r2SCAN gives MnCo4Ga5 (space group P4/mmm) a net magnetic moment μ of 0.46 μB/atom.
PBEsol gives Mn<sub>3</sub>Fe<sub>6</sub>Si<sub>2</sub>Ge (space group Immm, orthorhombic) a net magnetic moment μ of 0.75 μB/atom.
PBEsol gives CoPd5 (space group Cmmm) a net magnetic moment μ of 0.63 μB/atom.
LDA gives Zr3Co3ZnHg2 (space group Amm2) a net magnetic moment μ of 0.01 μB/atom.
BEEF-vdW gives CoCu<sub>2</sub>Al (010) (space group C2/m, monoclinic) (t<sub>film</sub> = 8.1 Å) a net magnetic moment μ of 0.26 μB/atom.
r²SCAN+D3(BJ) gives ordered Hf<sub>0.25</sub>Ti<sub>0.75</sub>Br<sub>2.5</sub>I<sub>0.5</sub> (space group Cm, monoclinic) (remark: doubtful) a net magnetic moment μ of 0.12 μB/atom.
r2SCAN predicts that Fe<sub>6</sub>PtPdNi<sub>2</sub> (space group P4mm, tetragonal) has a net magnetic moment μ of 2.01 μB/atom.
LDA gives MoSn<sub>2</sub>O<sub>6</sub> (001) (space group P4<sub>2</sub>/mnm, tetragonal) (t<sub>film</sub> = 19.4 Å) a net magnetic moment μ of 0.07 μB/atom.
r²SCAN-L predicts that MnCo<sub>2</sub>Pb (space group Fm-3m, cubic) has a net magnetic moment μ of 1.29 μB/atom.
r2SCAN gives WCo<sub>2</sub>Ni (100) (space group I-4m2, tetragonal) (t<sub>film</sub> = 3.5 Å) a net magnetic moment μ of 0.97 μB/atom.
PBEsol predicts that Co<sub>2</sub>Pd<sub>2</sub>Ni (110) (space group I4mm, tetragonal) (t<sub>film</sub> = 3.7 Å) has a net magnetic moment μ of 1.05 μB/atom.
r2SCAN predicts that Fe<sub>5</sub>Ge (space group P-3m1, trigonal) has a net magnetic moment μ of 2.14 μB/atom.